Calculated properties

Calculations on a neutral vacant oxygen site (next to 2 Mg and 4 Zn) in Mg3Zn2O5 [C2/m] (supercell size: 30 atoms) with DFT (PBE) yield an average outward relaxation of the first-neighbor shell around the defect of -0.068 Å and a maximum atomic displacement in the host lattice of 0.150 Å.
Calculations on a neutral hafnium antisite on the tantalum site in HfTaCN [R3m] (supercell size: 28 atoms) with DFT (PBEsol) yield an average outward relaxation of the first-neighbor shell around the defect of 0.017 Å and a maximum atomic displacement in the host lattice of 0.025 Å.
Calculations on a neutral vacant fluorine site in L-SbOF (supercell size: 24 atoms) with PBE+D3(BJ) yield an average outward relaxation of the first-neighbor shell around the defect of -0.366 Å and a maximum atomic displacement in the host lattice of 0.369 Å.
With DFT (PBE), we obtain for a neutral Si vacancy (site 2 of 4) in SiGe [Pm] (32-atom cell) an average outward relaxation of the first-neighbor shell around the defect of -0.277 Å and a maximum atomic displacement in the host lattice of 0.388 Å.
Calculations on a neutral P-on-Al antisite (next to 1 As and 3 P) in Ga3Al2PAs4 [Cm] (30-atom cell) with DFT (r2SCAN) yield an average outward relaxation of the first-neighbor shell around the defect of 0.052 Å and a maximum atomic displacement in the host lattice of 0.098 Å.
Calculations on a neutral platinum antisite on the zirconium site in ZrPtSi2 [Pmc2_1] (supercell size: 32 atoms) with DFT (r2SCAN) yield an average outward relaxation of the first-neighbor shell around the defect of -0.068 Å and a maximum atomic displacement in the host lattice of 1.141 Å.
Calculations on a neutral vacant germanium site (site 2 of 2) in ScGe2SbTe5 [P3m1] (supercell size: 36 atoms) with rev-vdW-DF2 yield an average outward relaxation of the first-neighbor shell around the defect of -0.001 Å and a maximum atomic displacement in the host lattice of 0.462 Å.
Calculations on a neutral vacant zirconium site (site 2 of 3) in HfZr2N3 [P2/m] (supercell size: 24 atoms) with DFT (PBE) yield an average outward relaxation of the first-neighbor shell around the defect of 0.083 Å and a maximum atomic displacement in the host lattice of 0.086 Å.
With DFT (PBEsol), we obtain for a neutral Sn vacancy (site 1 of 2) in TiSn3O8 [Cmmm] (24-atom cell) an average outward relaxation of the first-neighbor shell around the defect of 0.168 Å and a maximum atomic displacement in the host lattice of 0.537 Å.
Calculations on a neutral vacant germanium site (site 7 of 7) in Ge7Si5 [Cm] (supercell size: 36 atoms) with DFT (PBE) yield an average outward relaxation of the first-neighbor shell around the defect of -0.255 Å and a maximum atomic displacement in the host lattice of 0.392 Å.
Calculations on a neutral vacant chromium site in MnCr2O4 [F-43m] (supercell size: 28 atoms) with DFT (PBEsol) yield an average outward relaxation of the first-neighbor shell around the defect of 0.214 Å and a maximum atomic displacement in the host lattice of 0.293 Å.
With rVV10, we obtain for a neutral vacant germanium site in SnGeSe2 [Pmc2_1] (supercell size: 32 atoms) an average outward relaxation of the first-neighbor shell around the defect of -0.010 Å and a maximum atomic displacement in the host lattice of 0.358 Å.
With DFT (PBE), we obtain for a neutral tellurium antisite on the sulfur site in Mg3Cd3S3Te2Se [P31m] (supercell size: 36 atoms) an average outward relaxation of the first-neighbor shell around the defect of 0.226 Å and a maximum atomic displacement in the host lattice of 0.314 Å.
With DFT (PBEsol), we obtain for a neutral Al vacancy (site 3 of 8) in Al8P3As5 [R3m] (48-atom cell) an average outward relaxation of the first-neighbor shell around the defect of -0.056 Å and a maximum atomic displacement in the host lattice of 0.123 Å.
With DFT (PBE), we obtain for a neutral O vacancy (site 3 of 4) in CdCu3O4 [P3m1] (32-atom cell) an average outward relaxation of the first-neighbor shell around the defect of 0.377 Å and a maximum atomic displacement in the host lattice of 0.391 Å.
With DFT (r2SCAN), we obtain for a neutral vacant silicon site (site 5 of 7) in GeSi11 [Pmm2] (supercell size: 24 atoms) an average outward relaxation of the first-neighbor shell around the defect of -0.112 Å and a maximum atomic displacement in the host lattice of 0.319 Å.
With DFT (PBEsol), we obtain for a neutral Sb vacancy in Li6SbAs [R-3m] (32-atom cell) an average outward relaxation of the first-neighbor shell around the defect of 0.038 Å and a maximum atomic displacement in the host lattice of 0.227 Å.
With DFT (PBEsol), we obtain for a neutral tellurium antisite on the platinum site in PtTe2 [P-3m1] (supercell size: 27 atoms) an average outward relaxation of the first-neighbor shell around the defect of 0.245 Å and a maximum atomic displacement in the host lattice of 0.245 Å.
With DFT (PBE), we obtain for a neutral vacant vanadium site in A15 V3Al (supercell size: 32 atoms) an average outward relaxation of the first-neighbor shell around the defect of 0.039 Å and a maximum atomic displacement in the host lattice of 0.145 Å.
With DFT (r2SCAN), we obtain for a neutral vacant tellurium site in Cs2MnTe2 [C2/c] (supercell size: 30 atoms) an average outward relaxation of the first-neighbor shell around the defect of -0.304 Å and a maximum atomic displacement in the host lattice of 0.356 Å.
With DFT (PBE), we obtain for a neutral vacant sulfur site (site 3 of 4) in Mg6ZnS7 [R-3m] (supercell size: 42 atoms) an average outward relaxation of the first-neighbor shell around the defect of -0.083 Å and a maximum atomic displacement in the host lattice of 0.084 Å.
With DFT (PBE), we obtain for a neutral vacant molybdenum site (site 2 of 2) in δ3-MoN (supercell size: 32 atoms) an average outward relaxation of the first-neighbor shell around the defect of 0.003 Å and a maximum atomic displacement in the host lattice of 0.130 Å.
With DFT (PBEsol), we obtain for a neutral vacant oxygen site (site 4 of 6) in HfZr3O8 [Pmm2] (supercell size: 24 atoms) an average outward relaxation of the first-neighbor shell around the defect of -0.067 Å and a maximum atomic displacement in the host lattice of 0.138 Å.
Calculations on a neutral Ga vacancy (site 2 of 2) in defect chalcopyrite ZnGa2Te4 [I-4] (35-atom cell) with DFT (PBE) yield an average outward relaxation of the first-neighbor shell around the defect of -0.487 Å and a maximum atomic displacement in the host lattice of 0.876 Å.